Calculated properties

| formula | system | theory | remark | segregation energy E$_{seg}$ (zero: solute substituting in bulk NiAl, negative: bound) [eV] |
|---|---|---|---|---|
| substitutional Ru at the Al site of the Σ5 (210)[001] symmetric tilt grain boundary in CsCl-type NiAl | substituting on the most compressed Al site, one solute atom per 0.73 nm² | r2SCAN | not checked against measurements | -0.08 |